At the optB88-vdW//r²SCAN+rVV10 level, the reaction O-H* + Si3H8 → O-SiH(SiH3)2* + H2 on amorphous HfO2 with 6.7×10¹⁴ OH/cm² (cell footprint 1.19 nm²) (remark: not checked against measurements; one patch of a glass that a learned potential made) shows an E(adsorbed products) − E(separated reactants) of -1.41 eV, a ΔE_rxn (separated reactants → separated products) of -1.29 eV and an energy cost of desorbing the volatile by-product of 0.12 eV.